compound & symmetry & theory & remark & magnetic moment [Bohr magnetons per atom] \\
\hline
Gd(NO3)(OH)2 & P21 & r2SCANh & in its own antiferromagnetic order & 0.00 \\